Simulation summary

Crystal & Space group & Functional & E$_{form}$ [eV atom⁻¹] \\
\hline
C13H10CdFNO5 & P-1 & r2SCAN+rVV10 & -0.5 \\
Tl$_{3}$TbEr$_{2}$Te$_{6}$ & C2/m & r2SCAN+rVV10 & -1.2 \\
KEuGeSe$_{4}$ & P2$_{1}$/m & r2SCAN+rVV10 & -1.2 \\
HoBi$_{2}$O$_{4}$I & P4/mmm & r2SCAN & -2.1 \\
Ba$_{2}$HfO$_{6}$Rh & Fm-3m & r2SCAN & -2.7 \\
Li3RaSb2 & C2/m & r2SCAN+rVV10 & -0.9 \\
LaCdB$_{5}$O$_{10}$ & P2$_{1}$/c & r2SCAN & -2.7 \\
Li$_{2}$CoF$_{5}$ & C2/c & r2SCAN+U & -2.7 \\
dipotassium tetrachlorocobaltate & P2$_{1}$/c & r2SCAN+U+rVV10 & -1.7 \\
CH3CeO7S & P43 & r2SCAN+U & -1.9 \\
CsMnRu$_{2}$O$_{8}$ & P$\bar{1}$ & r2SCAN & -1.3 \\
Mo3CoB3 & Cmcm & r2SCAN & -0.5 \\
C$_{2}$H$_{7}$NS & Cc & r2SCAN+rVV10 & -0.2 \\
Y$_{4}$SiTe$_{2}$Se & P2/m & r2SCAN+rVV10 & -1.6 \\
Cs$_{2}$BeZrSe$_{4}$ & Fddd & r2SCAN+rVV10 & -1.4 \\
La$_{2}$ZrNi$_{9}$ & R$\bar{3}$m & r2SCAN & -0.2 \\
Nb4Ni5Sn5 & I-4 & r2SCAN & -0.3 \\
HgAlCl$_{5}$ & P$\bar{1}$ & r2SCAN+rVV10 & -1.4 \\
C$_{5}$H$_{4}$CuN$_{2}$O$_{4}$ & P2$_{1}$/c & r2SCAN+rVV10 & -0.5 \\
Li3Ce2YSe6 & C2/m & r2SCAN & -1.9 \\
LaIrIn$_{4}$Ga & P4/mmm & r2SCAN & -0.5 \\
Na2SrSn3O8 & R3m & r2SCAN & -2.0 \\
Ag$_{2}$Cu$_{2}$AsO$_{6}$ & C2/m & r2SCAN & -0.8 \\
ErAcNpO$_{6}$ & P$\bar{3}$1c & r2SCAN & -3.5 \\